## CaF4Mg in P4/mmm, No. 123
DFT-r2SCAN results
mass per unit volume: 3.328 g cm⁻³
average nearest-neighbor distance: 2.212 Å
average distance from Ca to its 8 nearest neighbors: 2.307 Å
average distance from Mg to its 8 nearest neighbors: 2.193 Å